Calculated properties

chalcopyrite AgInS2 [I-42d] | DFT-HSE06 | N$_v$*K* (electrons, HSE06): 0.9 | HSE06 electron effective mass along the lightest direction: 0.17 m0 | largest principal electron effective mass (HSE06): 0.18 m0 | smallest HSE06 direct gap between the first and second conduction bands near the band edge: 2.25 eV | assured N$_v$*K* for electrons (HSE06): 0.9 | assured HSE06 electron DOS effective mass: 0.17 m0
Zn$_3$K$_2$S$_4$ [Ibam, no. 72] | DFT-HSE06 | N$_v$*K* (electrons, HSE06): 1 | HSE06 electron effective mass along the lightest direction: 0.28 m0 | largest principal electron effective mass (HSE06): 0.29 m0 | smallest HSE06 direct gap between the first and second conduction bands near the band edge: 0.85 eV | assured N$_v$*K* for electrons (HSE06): 0.96 | assured HSE06 electron DOS effective mass: 0.27 m0
VCu$_3$Se$_2$S$_2$ [Cmm2, no. 35] | DFT-HSE06 | N$_v$*K* (electrons, HSE06): 2 | HSE06 electron effective mass along the lightest direction: 2.09 m0 | largest principal electron effective mass (HSE06): 2.34 m0 | smallest HSE06 direct gap between the first and second conduction bands near the band edge: 0.16 eV | assured N$_v$*K* for electrons (HSE06): 0.9 | assured HSE06 electron DOS effective mass: 2.04 m0
SnTl$_2$As$_2$S$_6$ [P$\bar{3}$, no. 147] | DFT-HSE06 | N$_v$*K* (electrons, HSE06): 1 | HSE06 electron effective mass along the lightest direction: 0.30 m0 | largest principal electron effective mass (HSE06): 0.59 m0 | smallest HSE06 direct gap between the first and second conduction bands near the band edge: 1.19 eV | assured N$_v$*K* for electrons (HSE06): 1 | assured HSE06 electron DOS effective mass: 0.37 m0
stannite SnBeCu$_2$S$_4$ | DFT-HSE06 | N$_v$*K* (electrons, HSE06): 1 | HSE06 electron effective mass along the lightest direction: 0.23 m0 | largest principal electron effective mass (HSE06): 0.43 m0 | smallest HSE06 direct gap between the first and second conduction bands near the band edge: 1.3 eV | assured N$_v$*K* for electrons (HSE06): 1 | assured HSE06 electron DOS effective mass: 0.26 m0
SnIn$_2$ZnP$_4$ [I$\bar{4}$2m, no. 121] | DFT-HSE06 | N$_v$*K* (electrons, HSE06): 0.9 | HSE06 electron effective mass along the lightest direction: 0.10 m0 | largest principal electron effective mass (HSE06): 0.11 m0 | smallest HSE06 direct gap between the first and second conduction bands near the band edge: 0.66 eV | assured N$_v$*K* for electrons (HSE06): 0.9 | assured HSE06 electron DOS effective mass: 0.10 m0
HfBa$_2$S$_4$ [I4/mmm, no. 139] | DFT-HSE06 | N$_v$*K* (electrons, HSE06): 5.5 | HSE06 electron effective mass along the lightest direction: 0.19 m0 | smallest HSE06 direct gap between the first and second conduction bands near the band edge: 1.03 eV | assured N$_v$*K* for electrons (HSE06): 4.4 | assured HSE06 electron DOS effective mass: 0.76 m0 | min[E$_{CB2}$(k) − E$_{CB1}$(k)] for k near the CBM (HSE06, up to 5 eV): 1.03 eV
ZnTe [F-43m] | DFT-HSE06 | N$_v$*K* (electrons, HSE06): 0.9 | HSE06 electron effective mass along the lightest direction: 0.12 m0 | largest principal electron effective mass (HSE06): 0.12 m0 | smallest HSE06 direct gap between the first and second conduction bands near the band edge: 2.89 eV | assured N$_v$*K* for electrons (HSE06): 0.9 | assured HSE06 electron DOS effective mass: 0.12 m0
NiMgBr$_4$ [R$\bar{3}$m, no. 166] | DFT-HSE06 (remark: without spin-orbit coupling) | N$_v$*K* (electrons, HSE06): 3.4 | HSE06 electron effective mass along the lightest direction: 1.56 m0 | largest principal electron effective mass (HSE06): 43.06 m0 | smallest HSE06 direct gap between the first and second conduction bands near the band edge: 0.12 eV | assured N$_v$*K* for electrons (HSE06): 2.9 | assured HSE06 electron DOS effective mass: 4.41 m0
InSmBa$_2$Se$_5$ [Cmc2$_1$, no. 36] | DFT-HSE06 (remark: without spin-orbit coupling) | N$_v$*K* (electrons, HSE06): 1 | HSE06 electron effective mass along the lightest direction: 0.17 m0 | largest principal electron effective mass (HSE06): 0.49 m0 | smallest HSE06 direct gap between the first and second conduction bands near the band edge: 0.50 eV | assured N$_v$*K* for electrons (HSE06): 1 | assured HSE06 electron DOS effective mass: 0.26 m0
TlIn5S6 [P21/m] | DFT-HSE06 | N$_v$*K* (electrons, HSE06): 2.1 | HSE06 electron effective mass along the lightest direction: 0.27 m0 | largest principal electron effective mass (HSE06): 1.21 m0 | smallest HSE06 direct gap between the first and second conduction bands near the band edge: 0.26 eV | assured N$_v$*K* for electrons (HSE06): 2.1 | assured HSE06 electron DOS effective mass: 0.70 m0
SiSe [Cmc21] | DFT-HSE06 | N$_v$*K* (electrons, HSE06): 2.5 | HSE06 electron effective mass along the lightest direction: 0.18 m0 | largest principal electron effective mass (HSE06): 5.42 m0 | smallest HSE06 direct gap between the first and second conduction bands near the band edge: 1.16 eV | assured N$_v$*K* for electrons (HSE06): 2.5 | assured HSE06 electron DOS effective mass: 0.72 m0
Mo$_2$MgO$_4$ [Fd$\bar{3}$m, no. 227] | DFT-HSE06 (remark: without spin-orbit coupling) | N$_v$*K* (electrons, HSE06): 1.1 | HSE06 electron effective mass along the lightest direction: 3.77 m0 | largest principal electron effective mass (HSE06): 3.77 m0 | smallest HSE06 direct gap between the first and second conduction bands near the band edge: 0.19 eV | assured N$_v$*K* for electrons (HSE06): 1.1 | assured HSE06 electron DOS effective mass: 3.62 m0
SnInAgSe$_4$ [I$\bar{4}$, no. 82] | DFT-HSE06 | N$_v$*K* (electrons, HSE06): 1 | HSE06 electron effective mass along the lightest direction: 0.16 m0 | largest principal electron effective mass (HSE06): 0.24 m0 | smallest HSE06 direct gap between the first and second conduction bands near the band edge: 1.66 eV | assured N$_v$*K* for electrons (HSE06): 1 | assured HSE06 electron DOS effective mass: 0.18 m0
In$_2$AgPSe$_2$ [I$\bar{4}$m2, no. 119] | DFT-HSE06 | N$_v$*K* (electrons, HSE06): 0.9 | HSE06 electron effective mass along the lightest direction: 0.09 m0 | largest principal electron effective mass (HSE06): 0.11 m0 | smallest HSE06 direct gap between the first and second conduction bands near the band edge: 1.69 eV | assured N$_v$*K* for electrons (HSE06): 0.9 | assured HSE06 electron DOS effective mass: 0.09 m0
Sn3S4 [C2/m] | DFT-HSE06 | N$_v$*K* (electrons, HSE06): 2.1 | HSE06 electron effective mass along the lightest direction: 0.10 m0 | largest principal electron effective mass (HSE06): 1.12 m0 | smallest HSE06 direct gap between the first and second conduction bands near the band edge: 1.94 eV | assured N$_v$*K* for electrons (HSE06): 2.1 | assured HSE06 electron DOS effective mass: 0.34 m0
AgZnGaSe3 [Cm] | DFT-HSE06 | N$_v$*K* (electrons, HSE06): 0.9 | HSE06 electron effective mass along the lightest direction: 0.12 m0 | largest principal electron effective mass (HSE06): 0.15 m0 | smallest HSE06 direct gap between the first and second conduction bands near the band edge: 1.89 eV | assured N$_v$*K* for electrons (HSE06): 0.9 | assured HSE06 electron DOS effective mass: 0.13 m0
SnGaAgSe$_4$ [I$\bar{4}$, no. 82] | DFT-HSE06 | N$_v$*K* (electrons, HSE06): 1 | HSE06 electron effective mass along the lightest direction: 0.17 m0 | largest principal electron effective mass (HSE06): 0.26 m0 | smallest HSE06 direct gap between the first and second conduction bands near the band edge: 1.76 eV | assured N$_v$*K* for electrons (HSE06): 1 | assured HSE06 electron DOS effective mass: 0.18 m0
chalcopyrite AlCuTe$_2$ | DFT-HSE06 | N$_v$*K* (electrons, HSE06): 3.5 | HSE06 electron effective mass along the lightest direction: 0.35 m0 | largest principal electron effective mass (HSE06): 0.49 m0 | smallest HSE06 direct gap between the first and second conduction bands near the band edge: 0.00 eV | assured N$_v$*K* for electrons (HSE06): 1.1 | assured HSE06 electron DOS effective mass: 0.33 m0
Sn$_2$Hg$_3$Ag$_4$Se$_9$ [P1, no. 1] | DFT-HSE06 | N$_v$*K* (electrons, HSE06): 0.9 | HSE06 electron effective mass along the lightest direction: 0.15 m0 | largest principal electron effective mass (HSE06): 0.20 m0 | smallest HSE06 direct gap between the first and second conduction bands near the band edge: 0.99 eV | assured N$_v$*K* for electrons (HSE06): 0.9 | assured HSE06 electron DOS effective mass: 0.16 m0
HfSiO$_4$ [I4$_1$/amd, no. 141] | DFT-HSE06 | N$_v$*K* (electrons, HSE06): 9.4 | HSE06 electron effective mass along the lightest direction: 1.53 m0 | largest principal electron effective mass (HSE06): 23.21 m0 | smallest HSE06 direct gap between the first and second conduction bands near the band edge: 0.00 eV | assured N$_v$*K* for electrons (HSE06): 8 | assured HSE06 electron DOS effective mass: 8.56 m0
Ga$_2$PbO$_4$ [Ama2, no. 40] | DFT-HSE06 | N$_v$*K* (electrons, HSE06): 2.3 | HSE06 electron effective mass along the lightest direction: 0.78 m0 | largest principal electron effective mass (HSE06): 2.40 m0 | smallest HSE06 direct gap between the first and second conduction bands near the band edge: 0.58 eV | assured N$_v$*K* for electrons (HSE06): 1 | assured HSE06 electron DOS effective mass: 0.85 m0
defect chalcopyrite Ga$_2$ZnS$_4$ [I$\bar{4}$, no. 82] | DFT-HSE06 | N$_v$*K* (electrons, HSE06): 1 | HSE06 electron effective mass along the lightest direction: 0.24 m0 | largest principal electron effective mass (HSE06): 0.28 m0 | smallest HSE06 direct gap between the first and second conduction bands near the band edge: 0.78 eV | assured N$_v$*K* for electrons (HSE06): 1 | assured HSE06 electron DOS effective mass: 0.24 m0
Ga$_4$Y$_2$Ba$_6$O$_{15}$ [P2/c, no. 13] | DFT-HSE06 | N$_v$*K* (electrons, HSE06): 1 | HSE06 electron effective mass along the lightest direction: 0.39 m0 | largest principal electron effective mass (HSE06): 0.54 m0 | smallest HSE06 direct gap between the first and second conduction bands near the band edge: 0.24 eV | assured N$_v$*K* for electrons (HSE06): 1 | assured HSE06 electron DOS effective mass: 0.45 m0
Ag$_2$SiTe$_2$Se [Cmc2$_1$, no. 36] | DFT-HSE06 | N$_v$*K* (electrons, HSE06): 1 | HSE06 electron effective mass along the lightest direction: 0.10 m0 | largest principal electron effective mass (HSE06): 0.25 m0 | smallest HSE06 direct gap between the first and second conduction bands near the band edge: 0.63 eV | assured N$_v$*K* for electrons (HSE06): 1 | assured HSE06 electron DOS effective mass: 0.16 m0
AuGeAs [C2, no. 5] | DFT-HSE06 | N$_v$*K* (electrons, HSE06): 3.4 | HSE06 electron effective mass along the lightest direction: 0.10 m0 | largest principal electron effective mass (HSE06): 0.39 m0 | smallest HSE06 direct gap between the first and second conduction bands near the band edge: 0.46 eV | assured N$_v$*K* for electrons (HSE06): 3.4 | assured HSE06 electron DOS effective mass: 0.34 m0
SnHgTl$_2$Se$_4$ [I$\bar{4}$2m, no. 121] | DFT-HSE06 | N$_v$*K* (electrons, HSE06): 1 | HSE06 electron effective mass along the lightest direction: 0.52 m0 | largest principal electron effective mass (HSE06): 0.68 m0 | smallest HSE06 direct gap between the first and second conduction bands near the band edge: 1.15 eV | assured N$_v$*K* for electrons (HSE06): 1 | assured HSE06 electron DOS effective mass: 0.58 m0
ZnLaPO [P4/nmm, no. 129] | DFT-HSE06 | N$_v$*K* (electrons, HSE06): 1.3 | HSE06 electron effective mass along the lightest direction: 0.20 m0 | largest principal electron effective mass (HSE06): 0.97 m0 | smallest HSE06 direct gap between the first and second conduction bands near the band edge: 0.52 eV | assured N$_v$*K* for electrons (HSE06): 1.3 | assured HSE06 electron DOS effective mass: 0.32 m0
defect chalcopyrite In$_2$CdTe$_4$ | DFT-HSE06 | N$_v$*K* (electrons, HSE06): 0.9 | HSE06 electron effective mass along the lightest direction: 0.13 m0 | largest principal electron effective mass (HSE06): 0.18 m0 | smallest HSE06 direct gap between the first and second conduction bands near the band edge: 0.62 eV | assured N$_v$*K* for electrons (HSE06): 0.9 | assured HSE06 electron DOS effective mass: 0.14 m0
In$_2$TeS$_4$ [I4/m, no. 87] | DFT-HSE06 | N$_v$*K* (electrons, HSE06): 3.9 | HSE06 electron effective mass along the lightest direction: 0.32 m0 | largest principal electron effective mass (HSE06): 0.34 m0 | smallest HSE06 direct gap between the first and second conduction bands near the band edge: 0.93 eV | assured N$_v$*K* for electrons (HSE06): 3.9 | assured HSE06 electron DOS effective mass: 0.82 m0
tetragonal SnSrO$_3$ [I4/mcm, no. 140] | DFT-HSE06 | N$_v$*K* (electrons, HSE06): 1 | HSE06 electron effective mass along the lightest direction: 0.28 m0 | largest principal electron effective mass (HSE06): 0.31 m0 | assured N$_v$*K* for electrons (HSE06): 1 | assured HSE06 electron DOS effective mass: 0.30 m0 | min[E$_{CB2}$(k) − E$_{CB1}$(k)] for k near the CBM (HSE06, up to 5 eV): 3.61 eV
SnIn$_4$Se$_8$ [R3m, no. 160] | DFT-HSE06 | N$_v$*K* (electrons, HSE06): 0.9 | HSE06 electron effective mass along the lightest direction: 0.09 m0 | largest principal electron effective mass (HSE06): 0.10 m0 | smallest HSE06 direct gap between the first and second conduction bands near the band edge: 0.73 eV | assured N$_v$*K* for electrons (HSE06): 0.9 | assured HSE06 electron DOS effective mass: 0.08 m0